Computed values

PbSiGe2 (Pmm2) | PBEsol | mean density of states in a window of roughly ±0.4 eV centred on EF: 0.112 states/eV per atom
ThCr2Si2-type BaPd₂As₂ (#139), neutral point defect v_As, vs. pure elements, 25 atoms/cell | PBE | formation energy: 0.87 eV
orthorhombic TaNbO₅ (tantalum niobium oxide) (#25), point defect Ti_Nb (site 1 of 2), 1-in-4 replacement | PBEsol (remark: doubtful: it includes the strain energy of another functional's geometry) | energy of substitution: 1.01 eV
monoclinic ordered WS₀.₅Se₁.₅ (#12), freestanding sheet, layer count 1 | GLLB-SC | me*: 0.33 m_0
tetragonal HfZr₂N₃ (hafnium zirconium nitride) (#139), (110)-oriented surface, thickness t = 4.6 Å | PBE | mean density of states in a window of roughly ±0.2 eV centred on EF: 0.470 states/eV per atom
xifengite (Fe₅Si₃), point defect Co_Fe (8-fold site), 1-in-20 replacement | r2SCAN | mean density of states in a window of roughly ±0.4 eV centred on EF: 0.617 states/eV per atom | spin polarization near EF: -54.83 % | net spin magnetisation per cell: 34.57 Bohr magnetons | largest on-site spin moment: 2.170 Bohr magnetons
tetragonal KMgSb (potassium magnesium antimonide) (#129) | PBEsol | mean clamped-ion dielectric constant: 7.756 | n_avg (long-wavelength limit, mean over directions): 2.785
HgCdSTe (R3m), (11-20) surface, 4.4 Å film | PBEsol | calculated energy gap: 1.73 eV
monoclinic MoRuGe₂ (molybdenum ruthenium germanide) (#4), (100)-oriented surface, thickness t = 14.7 Å | r2SCAN | mean density of states in a window of roughly ±0.2 eV centred on EF: 0.674 states/eV per atom
monoclinic Al₃B₅N₈ (#8), point defect S_N (site 4 of 6), 1-in-16 replacement | PBEsol (remark: doubtful) | energy of substitution: 5.43 eV
hexagonal BN (#187), freestanding sheet, 2-layer slab | PW91 | directional harmonic mean hole mass ⟨1/mh*⟩⁻¹: 1.259 m_0
trigonal CdSiCTe (#156), (112̄0)-oriented surface, thickness t = 5.8 Å | PBE (remark: doubtful: it includes the strain energy of another functional's geometry) | surface energy per unit area: 0.37 J/m2
BaAg2Ga (R-3m), (11-20) surface, 4.6 Å film | optB88-vdW | mean density of states in a window of roughly ±0.2 eV centred on EF: 0.781 states/eV per atom
TaMo3N4 (P-3m1) | PET-OMAD-S (machine-learned potential) | E_form: -0.74 eV/atom
CoCu (R-3m), (11-20) surface, 7.4 Å film | PBEsol | total magnetic moment per atom: 0.82 Bohr magnetons per atom
tetragonal Li-Sc-Ga compound LiSc₂Ga₂ (#127), (100)-oriented surface, thickness t = 13.7 Å | LDA | work function φ: 3.70 eV